Calculated properties

tetrakis(dimethylamido)hafnium(IV) on the bare (111) face of rhodium (adsorbed as the whole molecule, 1.01 per square nanometre) was studied in rev-vdW-DF2, where its shortest bond from adsorbate Hf to surface Rh equals 2.79 Å.